DFT results

Crystal; Case; Functional; Remark; Molecular adsorption energy, E(surface + molecule) − E(surface) − E(molecule) [eV]
clean Ru(0001); "bis(cyclopentadienyl)dimethylhafnium adsorbed on a full inhibitor layer of aniline (bound by aniline → C6H6N* + ½ H2; 1.9 per nm²), less one molecule per cell,, 1.57 nm² surface unit cell"; r2SCAN+rVV10; not checked against measurements; -1.62
clean W(110); "trichloro(cyclopentadienyl)hafnium adsorbed on a full inhibitor layer of butanethiol (bound by BuSH → C4H9S* + ½ H2; 6.1 per nm²), 1.48 nm² surface unit cell"; rev-vdW-DF2//r2SCAN+rVV10; not checked against measurements; -0.29
clean (100) surface of TiN; (ethylcyclopentadienyl)(pyrrolyl)ruthenium adsorbed, 1.16 nm² surface unit cell; RPBE//r2SCAN+rVV10; "not checked against measurements; a lower, reacted state exists"; 0.12
(-111) facet of monoclinic HfO₂ bearing 2.3 terminal and 2.3 bridging hydroxyl (OH) groups per square nanometer; bis(cyclopentadienyl)ruthenium adsorbed, 1.31 nm² surface unit cell; ωB97M-V//r2SCAN+rVV10; "not checked against measurements; the reference surface relaxed to a lower form"; -0.91
amorphous SiO2 with 4.1 OH per nm²; "tricarbonyl(trimethylenemethane)ruthenium adsorbed on a full inhibitor layer of phenol (bound by phenol + OH* → C6H5O* + H2O; 4.1 per nm²), less one molecule per cell,, 1.45 nm² cell"; rev-vdW-DF2//r2SCAN+rVV10; "not checked against measurements; one patch of a glass that a learned potential made; the slab has a lower form"; -0.55
clean Cu(100); "MoCl5 adsorbed on a full inhibitor layer of butanethiol (bound by BuSH → C4H9S* + ½ H2; 5.9 per nm²), less one molecule per cell,, 1.01 nm² surface unit cell"; optB88-vdW//r2SCAN+rVV10; "not checked against measurements; it binds more strongly between the inhibitors; the adsorbed precursor is ionized, so this holds only at about one per cell; the reference layer relaxed to a lower form"; -1.80